* gas-phase reaction MoO2(acac)2 + SiH(NH2)3 → MoH(O)(OSi(NH2)3)(acac)2, second reactant: a molecular model of a hydride on nitride; surface modeled: silicon nitride; acac: acetylacetonate: PW6B95-D3(BJ)//ωB97X-D3(BJ) (remark: not checked against measurements) enthalpy of activation at 298 K (singlet pathway, from separated reactants) 73.5 kJ/mol
* the gas-phase addition W((CH3)3CN)2(N(CH3)2)2 + N2H4 → W((CH3)3CNH)((CH3)3CN)(N(CH3)2)2(NH2NH): r2SCAN-D4//ωB97X-D3(BJ) (remark: not checked against measurements) enthalpy of activation at 298 K (singlet pathway, from separated reactants) 63.4 kJ/mol